With PBEsol ΔSCF on r2SCAN+rVV10 geometries, we obtain for a Cl atom (in AlCl2; bonded to Al; one of 2 alike) of the adsorbed product of the step O-H* + AlCl3 → O-AlCl2* + HCl on hydroxylated wurtzite-phase ZnO(10-10) carrying 3.0 terminal and 3.0 bridging OH with 3.0 co-adsorbed H2O per nm² (coverage 0.75 per nm²) (remark: its lab check passed, but had no case like this; the product may have lower forms) a core-level Cl 2p3/2 binding energy (from the vacuum level of the adsorbate-free surface, calibrated to one measured line) of 203.59 eV.